First-principles data

| crystal | symmetry | case | functional | remark | result |
|---|---|---|---|---|---|
| wurtzite GaN | P63mc | Fe on Ga's site next to interstitial Be, charge 0, Cs symmetry, local vibrational mode: the 2nd highest of 4 found about its light atoms | r2SCAN meta-GGA | may lie within the host's longitudinal optical band | mode frequency (harmonic) 773 1/cm |
| B diffusion along the coincidence interface of Rh(111) with TiN(001) | - | 16:11 heterointerface supercell, azimuthal angle 4.3°, misfit strain of 2.4% and -0.8% accommodated in TiN | DFT (PBEsol) | the same calculation in r2SCAN missed its lab check; an idealized interface | B_i migration barrier, [-101] direction 2.11 eV; B_i migration barrier, [1-21] direction 2.11 eV |
| AlSb | F-43m | Al knock-on, E_recoil = 9.95 eV, single run, T = 0 K, N = 144 atoms, CN = 4 (Sb), PKA direction [0.27 -0.77 1], 48° off the PKA→Sb bond vector, impact parameter b = 1.1 Å to Al 4.2 Å ahead | r²SCAN molecular dynamics | - | E_pot(t = 3.98 fs) − E_pot(perfect crystal) 0.40 eV; E_pot(t = 5.34 fs) − E_pot(perfect crystal) 0.68 eV; E_pot(t = 8.13 fs) − E_pot(perfect crystal) 1.40 eV; E_pot(t = 11.05 fs) − E_pot(perfect crystal) 2.20 eV; E_pot(t = 17.32 fs) − E_pot(perfect crystal) 3.14 eV; E_pot(t = 23.91 fs) − E_pot(perfect crystal) 3.02 eV |
| β-Ga2O3 | C2/m | C(O)-Li(Ga) complex, charge +2, at a 6-fold site of Ga, 3-fold site of O and a 4-fold site of O, C1 symmetry, local vibrational mode: the 3rd highest of 3 | PBEsol at r²SCAN's lattice | its lab check passed, but had no case like this; the structure may be metastable in r2SCAN; may lie within the host's longitudinal optical band | mode frequency (harmonic) 797 1/cm |
| N on O's site near the interface of amorphous SiO2 on amorphous InGaZnO4 | - | 6.5 Å into the amorphous InGaZnO4 from interface 1, at a site bonded to 1 Ga + 1 In + 1 Zn | r2SCAN meta-GGA | one site in one model; a metastable level in HSE06; the glass itself may hold the carrier; the same calculation in HSE06 missed its lab check | ε(0/-1) − E_VBM, a-InGaZnO4 0.92 eV |
| Aurivillius-phase Ta2Bi2SrO9 | Cmc21 | Ar(i) defect | DD-RSH-CAM | the carriers may be the host's own; a lower state may be missing; the guest may have taken a host atom's site; this method missed its lab check | (+2/0) level relative to the valence band maximum 2.30 eV; (+2/0) level's depth below the conduction band minimum 2.13 eV |
| gaseous Co(CH3NC(CH2)NCH3)(Me-amd) | - | Me-amd: N,N'-dimethylacetamidinate | PBE0-D3(BJ)//ωB97X-D3(BJ) | a ground state's spin is unsure | energy of the triplet relative to the quintet -10.9 kJ/mol |
| clean Si(001)-2×1 | - | reaction GeH3SiH3(g) → GeH2SiH3* + H* (dissociative adsorption) at neighbouring atoms of two dimers in one row (bare Si and bare Si), 2.36 nm² cell | rev-vdW-DF2//r²SCAN+rVV10 | r2SCAN+rVV10 missed its lab check on barriers | transition-state energy above the adsorbed reactants 0.26 eV; transition-state energy relative to the separated reactants -0.45 eV; E_a,rev 1.70 eV; overall kinetic barrier (largest E_later − E_earlier over all pairs of states) 0.26 eV |